Computed values

LaAgSSe in R-3m / MACE-MPA-0 (machine-learned potential) / cell volume per atom: 26 Å3/atom
Cs2CaMgAs2 in P-4m2 / vdW-DF3-opt1 / cell volume per atom: 32 Å3/atom